Crystal & Space group & System & Theory & Result \\
\hline
BBe$_{7}$FeGa & R$\bar{3}$m & - & GGA-PBEsol & magnetization M 0.0 μ_B/atom \\
In$_{2}$RbSe$_{3}$TeTl & C2 & - & HSE06 & calculated band gap 2.5 eV \\
BiCs$_{2}$K & P6$_{3}$/mmc & - & HSE06+D3 & calculated band gap 0.6 eV \\
BC$_{2}$ClF$_{12}$OS (01$\bar{1}$) & P1 & - & r2SCAN+D4 & surface energy 0.1 J/m² \\
As$_{3}$Bi$_{9}$Sb$_{4}$ & R$\bar{3}$m & - & r2SCAN+rVV10 & magnetization M 0.0 μ_B/atom \\
Tl2ReTcS4 & P1 & - & r2SCAN+rVV10 & bulk modulus 32 GPa \\
Hf$_{2}$MgN$_{4}$Zr & I4/mmm & spin-orbit: if heavy & the Boltzmann equation for a metal (r2SCAN, scaled by Ziman's formula, with PBEsol's spin-orbit correction) & electrical resistivity due to phonon scattering at 77 K in the Ziman approximation, using r2SCAN with any correction for spin-orbit interaction 2.07 μΩ cm \\
BeTe & F$\bar{4}$3m & - & full matrix elements in PBEsol, on HSE06's bands & full-matrix-element hole mobility 520 cm² V⁻¹ s⁻¹ \\
AsCTa$_{2}$ & P6$_{3}$/mmc & - & r²SCAN & modulus of rigidity 137 GPa; elastic modulus 343 GPa \\
ordered Ga$_{0.2}$Al$_{0.8}$P & Cmc2$_{1}$ & temperature: 300, grain: 20 & Boltzmann equation in PET-MAD, on a structure that the potential relaxed and DFT didn't & isotropic average of the lattice thermal conductivity κ$_{l}$ at 300 K from MLP-based BTE calculations 39.77 W/(m·K); direction-averaged LTC in the isotopically pure limit at 300 K (MLP-based phonon BTE) 40.49 W/(m·K); avg. phonon linewidth/frequency (300 K, BTE, ML potential) 0.35 %; ratio of coherences' conductivity κ$_{C}$ to total lattice thermal conductivity at 300 K (Boltzmann equation, machine-learned force field) 0.74 %; proportion of heat-carrying phonon scattering due to 4-phonon interactions at 300 K (Peierls-Boltzmann equation, machine-learning force field) 6.2 %; MFP below which phonons contribute 50% of κ$_{lat}$ at 300 K (ML potential, BTE) 241.2 nm \\
NaCaBi & F-43m & - & r²SCAN & magnetization M 0.0 μ_B/atom \\
LiMoO$_{2}$ & C2/m & - & r2SCAN+U & lowest Γ-point optical phonon frequency across both magnetic orders 118 1/cm; spin-phonon frequency shift Δω at Γ 34 1/cm \\